formula	space group	system	measured	theory	remark	result
LaCoNiP2	I-4m2	-	-	PBEsol+DMFT	-	theoretical energy band gap 0.00 eV
Cu2CdSiSe2Te2	C2	-	-	DFT (PBEsol)	-	average Cu-site bond length (4 nearest neighbors) 2.468 angstrom
Cu2Al3	P-3m1	+1.2% [11-20]/[0001] shear strain	-	EAM (force field)	-	lowest zone-center optical phonon frequency (negative if imaginary) 177.4 1/cm
BeO	P42/mnm	-	BeO (P63mc): thermal conductivity = 240 W/(m K) (298 K), thermal conductivity = 220 W/(m K); BeO (bromellite, P63mc): thermal conductivity = 370 W/(m K) (in the basal plane)	DFT (r2SCAN)	-	lowest zone-center optical phonon frequency (negative if imaginary) 186.8 1/cm; average κ_L at room temperature 192.1 W m-1 K-1; basal-plane (⊥ c) lattice thermal conductivity at room temperature 147.6 W m-1 K-1; κ_L along the c axis at room temperature 281.1 W m-1 K-1; average κ_L at room temperature (isotopically pure) 193.9 W m-1 K-1
Li2ZnCdIn2Se6	P1	-	-	sX-LDA	-	hole eff. mass (directional harmonic avg.) 0.499 m_0; alloy formation enthalpy from the Cm parent compounds LiCdInSe3 and LiZnInSe3 1.323 meV/atom
SbAsO4	I4_1/a	-	-	hybrid DFT (HSE06)	-	theoretical energy band gap 3.51 eV
Nb5Al3	Cmmm	-	-	hybrid DFT (HSE06)	-	V/N 17.0 A^3/atom
PbCd5Se6	C2/m	-	-	SCAN+rVV10	-	ΔH_f -0.59 eV per atom
SrCu2Al	R-3m	-	-	hybrid DFT (HSE06)	-	theoretical energy band gap 0.00 eV
NaPbTlBr6	P312	-	-	DFT (PBEsol)	-	bulk modulus 15 GPa
Pd4Au4Ge	I4/mmm	-	-	PBEsol+DMFT	-	theoretical energy band gap 0.00 eV
SrNiCuGa	R3m	-	-	r2SCAN-L	-	V/N 20.1 A^3/atom
Y3Se2SF3	R32	-	-	SevenNet-l3i5 (machine-learned potential)	-	V/N 18.0 A^3/atom
VNi2Si3	P-4m2	-	-	hybrid DFT (HSE06)	-	C33 265.0 GPa; C44 43.18 GPa; isotropic Poisson ratio (VRH) 0.362; longitudinal sound velocity v_l (polycrystalline) 6.936 km s⁻¹; speed of sound (shear waves, polycrystal) 3.222 km s⁻¹; Debye temperature Θ_D from the average sound velocity 458.4 K
SrLaAuGa	F-43m	-	-	DFT (r2SCAN)	-	V/N 27.5 A^3/atom
TiPtSe4	P-3m1	-	-	rVV10	-	bulk modulus 45 GPa
HfZrTiN3	P6_3mc	-	-	PET-OMat-S (machine-learned potential)	-	ΔH_f -1.70 eV per atom
In2CO	R-3m	-	-	MACE-MPA-0 (machine-learned potential)	-	bulk modulus 115 GPa
AgSn2	Fm-3m	on the lattice of CuSn2	-	DFT (r2SCAN)	doubtful	electronic density of states near the Fermi level (within about 0.2 eV) 0.405 states/eV per atom; Fermi-surface average of v_F 12.05 10⁵ m/s
Mg4Si3GeN8	P1	+1.2% [010] uniaxial strain	-	DFT (PBEsol)	-	V/N 11.0 A^3/atom
Hf2TiZr6Ag3	Cmmm	under biaxial strain of +3% in the (001) plane, other dimensions fixed	-	DFT (r2SCAN)	-	theoretical energy band gap 0.00 eV
ZnCd3Se2Te2	Cmm2	-	-	DFT (PBEsol)	-	average electron effective mass 0.05 m_0
Sr2LaTaO6	C2/m	-	-	hybrid DFT (HSE06)	-	average Sr-site bond length (5 nearest neighbors) 2.569 angstrom
LaAu2ZnSi	I-4m2	-	-	PBEsol+D3	-	theoretical energy band gap 0.00 eV